Computed values

Calculations on an atomically thin sheet of ordered SnSe1.5Te0.5 (space group Pmn21) (2L) with r2SCAN+D3(BJ)-ATM (remark: doubtful) yield an electron affinity of 5.17 eV. Calculations on a Cs5H4Br(100) slab (space group C2/m) (13.2 Å thick film) with BEEF-vdW yield an electron affinity of 1.48 eV. Calculations on the (11-20) surface of La2LuScO6 (space group P3m1) (3.7 Å film) with DFT (PBEsol) yield an electron affinity of 1.25 eV. Calculations on a La2OSe2(110) slab (space group Cmc21) (16.1 Å thick film) with DFT (r2SCAN) yield an electron affinity of 3.29 eV. Calculations on a wolframite-type InTaO4(001) slab (5.2 Å thick film) with DFT (PBEsol) yield an electron affinity of 4.15 eV. Calculations on the (110) surface of YLuS3 (space group Cmcm) (3.6 Å film) with hybrid DFT (HSE06) yield an electron affinity of 4.14 eV. Calculations on an atomically thin sheet of Ca2SCl2 (space group R-3m) (3L) with DFT (LDA) yield an electron affinity of 3.81 eV. With hybrid DFT (HSE06), we obtain for an IrBiSe(001) slab (space group P213) (9.4 Å thick film) an electron affinity of 4.42 eV. With DFT (PBEsol), we obtain for a SnGe2(001) slab (space group I41/amd) (H-passivated thin film, t = 4.5 Å) an electron affinity of 3.09 eV. Calculations on an ordered GaP0.5As0.5(010) slab (space group P21/m) (9.8 Å thick film) with DFT (r2SCAN) yield an electron affinity of 4.19 eV. With DFT (PBEsol), we obtain for a SrPdTe(11-20) slab (space group P-6m2) (6.9 Å thick film) an electron affinity of 3.53 eV. With HSE06@PBE, we obtain for an atomically thin sheet of CdCl2 (space group R-3m) (3L) an electron affinity of 3.90 eV. With SG4, we obtain for Cl substituting for Br in a sheet of CaOBr (1 in 8) an electron affinity of 4.05 eV. With DFT (PBEsol), we obtain for a Cu2HgSiSSe3(010) slab (space group Cm) (4.0 Å thick film) an electron affinity of 4.46 eV. With DFT (LDA), we obtain for a CdHgSSe(11-20) slab (space group P3m1) (10.6 Å thick film) an electron affinity of 4.75 eV. Calculations on a LiC2HO2(010) slab (space group P-1) (14.1 Å thick film) with DFT (r2SCAN) yield an electron affinity of 3.14 eV.